Simulation summary

At the DFT (r2SCAN) level, Ac4GeS3 in I4/mmm shows a formation energy per atom of -2.0 eV/atom.
According to DFT (r2SCAN), lithium lanthanum vanadium oxide (LiLa2VO6) in C2 has a net magnetic moment μ of 0.0 μB/atom.
At the DFT (r2SCAN) level, intermetallic Ba2Ni2Cu in P-3m1 shows a shear modulus of elasticity of 11 GPa and a Young modulus of 29 GPa.
According to G₀W₀@r2SCAN, with spin-orbit coupling where it matters, at 300 K, Ba3Ti3O6(BO3)2 in P-62m (start: r²SCAN, carriers: holes) has a G0W0 hole density-of-states effective mass of 7.81 m_0.
At the r2SCAN+rVV10 level, Sb3Te2(01-12) in R-3m shows a vacuum work function of 4.3 eV.
According to DFT (r2SCAN), the (02-21) surface of GdAu3O6 in R-3 has a VBM depth below vacuum of 6.2 eV.
At the r2SCAN+rVV10 level, Li5SrMgBi2Sb in R3m shows a bulk elastic modulus of 33 GPa.
According to DFT (r2SCAN), ScAlB4 in P6/mmm has a shear modulus of elasticity of 140 GPa and a Young modulus of 340 GPa.
At the phonons alone in r2SCAN, at 300 K level, vanadium osmium beryllium boride (VOs3BeB7) in P63mc shows a r2SCAN electron mean free path at 300 K of 8.8 nm.
According to DFT (r2SCAN), LiSm3SiSe3S4 in P63 (carriers: holes, per-atom: 0.1) has a SC transition temperature (r2SCAN, hole-doped, 0.1 h⁺/atom) of 2.5 K, an anisotropic Tc at a doping of 0.1 holes per atom (r2SCAN) of 2.6 K, a r2SCAN λep at a hole doping of 0.1 h⁺/atom of 0.55 and a logarithmic average frequency of the Eliashberg function α²F(ω) from r2SCAN with 0.1 doped holes per atom of 14.1 meV.
At the r2SCAN+rVV10 level, a (213) slab of magnesium cadmium antimonide (MgCd2Sb6) in I4122 shows a surface energy γ of 0.5 J/m².
At the HSE06+D3 level, Bi2Se2S in Pnma shows a calculated smallest direct gap of 1.42 eV, a volumetric mass density of 7.95 g/cm3 and a signed distance to the hull of all other phases (positive above) of -2 meV atom⁻¹.
According to r2SCAN, from the optical spectrum, lithium titanium oxide (Li3Ti4O8) in P-4m2 (wavelength: 555, thickness: 200) has a plasma frequency ωp of the free electrons of 3.02 eV.
According to r2SCAN+U, FeTi4Ge2TaO16 in C2/m (remark: without LO-TO splitting) has a top zone-centre optical mode of 846 1/cm.
At the DFT (r2SCAN) level, ScAsS in P-3m1 shows a formation energy per atom of -1.1 eV/atom.
At the hybrid DFT (HSE06) level, RhVO4 (rhodium vanadate) in P43 shows an atomic volume of 10 A^3/atom.
According to DFT (r2SCAN), intermetallic Li3Pd2Tl4 in P-3m1 has a shear modulus of elasticity of 17 GPa and a Young modulus of 46 GPa.
At the r2SCAN+rVV10 level, lithium copper bismuth antimonide (LiCu2Bi7Sb2) in R3m shows a net magnetic moment μ of 0.0 μB/atom.
At the DFT (r2SCAN) level, orthorhombic platinum silicide in Pnma shows a bulk elastic modulus of 189 GPa.
According to ensemble Monte Carlo (on r2SCAN's valleys corrected by HSE06, with an input set by hand), calcium magnesium telluride (Ca2MgTe3) in R-3m (bands: hse06, direction: fastest, kelvin: 300, field: 100, length: 50, alpha: 1.51) (remark: with an input chosen by hand) has a peak drift velocity vp of electrons of 0.95 10⁷ cm/s, a field strength at which the electron drift velocity rises to 90% of its maximum of 110 kV/cm, an electron drift velocity at 100 kV/cm of 0.82 10⁷ cm/s, an electron ⟨E⟩ at 100 kV/cm of 0.093 eV, a mean electron velocity over the first 50 nm of travel (E = 100 kV/cm) of 0.78 10⁷ cm/s and a Monte Carlo electron mobility along the field of 110 cm²/(V s).
According to DFT (PBEsol), a (100) slab of titanium molybdenum carbide (TiMoC2) in I41/amd has a surface energy γ of 1.6 J/m².
At the DFT (r2SCAN) level, a (100) slab of aluminum tungsten oxide (AlWO4) in C2/m shows a surface energy γ of 1.7 J/m².
According to DFT (r2SCAN), a (100) slab of silver zinc gold oxide (AgZn2AuO4) in C2/m has a surface energy γ of 0.7 J/m².
According to Boltzmann equation in PET-MAD, on a structure that the potential relaxed and DFT didn't, K2CdGeTe4 in C2/c (temperature: 300) has an average phonon linewidth as a percentage of frequency at 300 K from a BTE calculation with a machine learning potential (MLP) of 8.08 %.